Li4IrCu (P6/mmm) was studied in r²SCAN, where its volume per atom equals 13 Å³/atom. Within PBEsol, LaMg2TaN4 (P3_121) is found to have a compression modulus of 105 GPa. Within r2SCAN+U, Cu2PdO3 (P4_2/mmc) is found to have a mass per unit volume of 6.83 g/cm^3, a decomposition energy (negative if stable) of 46 meV/atom and a D(EF) of 0.14 per eV per atom. Within r2SCAN+rVV10, TaOCl3 (P2_1/m) is found to have a volume per atom of 25 Å³/atom. Within r²SCAN, BaZnClF3 (Cmc2_1) is found to have a magnetization M of 0.0 μ_B/atom. Within strained cells' stresses (r2SCAN+rVV10), BaCu2SiTe4 (Cc) (temperature: 600, bands: hse06, carriers: holes, doping: 19) is found to have a P-wave modulus M as provided to AMSET of 61 GPa. pyrite-type PtP2 (Pa-3) (temperature: 600, bands: hse06, carriers: electrons, doping: 21) was studied in r2SCAN's bands fitted to HSE06's (with spin-orbit coupling), where its SOC-included HSE06 gap of the input bands equals 1.69 eV. Within r²SCAN, the LiRhGeO4 (101) surface (Imma) is found to have a specific surface energy of 1.3 J m⁻². The (011) surface of Ca2GaAlO5 (Ima2) was studied in r²SCAN (remark: may be polar), where its specific surface energy equals 1.6 J m⁻². BaCdSi (P4/nmm) was studied in r2SCAN+rVV10, where its magnetization M equals 0.0 μ_B/atom. Ru3Rh3H4 (R-3m) was studied in r²SCAN, where its calculated band gap equals 0.0 eV. V2SiO5 (Fddd) was studied in r2SCAN+U, where its energy released on reaction with ice equals 0.14 eV per molecule.